Simulation summary

Crystal	Case	Functional	Remark	Work function Φ [eV]
CuMgO2	free-standing 2D crystal	DFT (PBE)	-	5.15
TiSnSe$_4$	two-dimensional structure	DFT (PBEsol)	-	5.77
carbon	two-dimensional structure, ε$_{biax}$ = +1.2% in plane	r2SCAN meta-GGA	doubtful	4.38
GeBi2Se2Te2	sheet, -1% uniaxial strain in its plane, at right angles to a shortest lattice vector	PW91	doubtful	4.50
ordered Zr$_{0.5}$Ti$_{0.5}$Se$_2$	two-dimensional structure, ε$_{biax}$ = -1.6% in plane	PBE+SOC	-	5.34
ReMoS$_4$	two-dimensional structure	r2SCAN meta-GGA	-	4.60
Nb2SSe3	sheet	DFT (PBE)	doubtful	5.67
FeI2	sheet	MS2	-	5.18
WS2	sheet	DFT-LDA	-	5.87
ZrSnSe$_4$	two-dimensional structure	AM05	-	5.91
CoC$_2$N$_2$S$_2$	two-dimensional structure, uniaxial strain of +6% in the sheet plane, transverse to the shortest primitive vector, no Poisson relaxation	DFT (PBEsol)	-	5.09
palladium dibromide	two-dimensional structure, at the lattice parameters of NiBr$_2$	DFT (PBE)	-	5.40